Computed values

A15 GaV3 (Pm-3n); r2SCAN meta-GGA; bulk modulus K 136 GPa
Ag2CaZn2 (I4/mmm); r2SCAN meta-GGA; N_3d(E_F) of Ca in states/(eV·Ca atom) 0.62; N_4d(E_F) of Ag in states/(eV·Ag atom) 0.040; N_3d(E_F) of Zn in states/(eV·Zn atom) 0.005